amorphous SiO2 with 4.1 OH per nm², reaction O-[C5H15N2Si]* + HfCl4 → O-HfCl3* + [C5H15N2Si]Cl at a full inhibitor layer of tris(dimethylamino)(methyl)silane (bound by SiMe(NMe2)3 + H* → SiC5H15N2* + C2H7N; 1.4 per nm²), less one molecule per cell,, 1.45 nm² cell, gas at 10 Pa / transition-state theory on rev-vdW-DF2//r2SCAN+rVV10 (remark: not checked against measurements; one patch of a glass that a learned potential made; the slab has a lower form; with estimated vibrations) / log10 of the first-order rate constant for reaction of the adsorbed species, in s⁻¹, at 250 °C: -4.1
amorphous Si3N4 surface with 4.3 NH2 nm⁻² and 4.3 NH nm⁻², reaction [C4H7O2]* + Ru(EtCp)2 → EtCp* + [C4H7O2]Ru(EtCp) (Ru(EtCp)2 = bis(ethylcyclopentadienyl)ruthenium) at a full inhibitor layer of butanoic acid (bound by nPrCOOH + NH2* → C4H7O2* + NH3; 4.3 per nm²), less one molecule per cell,, 1.16 nm² periodic slab, gas held at 10 Pa / transition-state theory on rev-vdW-DF2//r2SCAN+rVV10 (remark: not checked against measurements; from a constrained structure, not a true saddle; its edge-sharing tetrahedra may be unusually reactive; one patch of a glass that a learned potential made; the slab has a lower form; with estimated vibrations) / log10 of the first-order rate constant for reaction of the adsorbed species, in s⁻¹, at 250 °C: -37.2